Computed values

Within HISS, AlRu$_{3}$SnY (space group P6/mmm, hexagonal) (remark: doubtful: it includes the strain energy of another functional's geometry) is found to have an energy difference ΔE with respect to the P$\bar{6}$m2 ordered configuration of -17.53 meV atom⁻¹.